First-principles data

1. MnPdSeS3 (Cm), -0.8% uniaxial strain along [010]: rSCAN largest spin moment on one atom 3.160 μB
2. ordered PbNb0.5Ta0.5O3 (P4/mmm), under 8 GPa pressure: hybrid DFT (HSE06) computed band gap 0.00 eV
3. ordered GaScSe1.5Te1.5 (P2/m): HSE06+D3(BJ) density of states within about 0.2 eV of the Fermi level 0.124 states/eV per atom
4. Zr4TaN4 (I4/m), (001) plane strained biaxially by +1%: DFT-PBEsol volume 12.9 Å³/atom